Simulation summary

AlMe3 adsorbed on bare InP(110), undissociated, 0.68 molecules/nm²; r2SCAN+rVV10; shortest adsorbate–surface Al–P distance: 2.50 Å; largest Al-C bond length change upon adsorption: 0.072 Å